DFT results

## Mo2TiSi2C5 (P3m1)
DFT (PBEsol) results
average DOS within approximately ±0.2 eV of the Fermi level: 0.560 states/eV per atom